Within PBEsol, orthorhombic Ba3HfTi2O9 in Pmm2 (-1.6% [010] uniaxial strain) (remark: doubtful) is found to have a hole eff. mass (directional harmonic avg.) of 1.221 m₀.
tetragonal Cs2PbGeI6 in P4/mmm was studied in PBE, where its hole eff. mass (directional harmonic avg.) equals 0.117 m₀.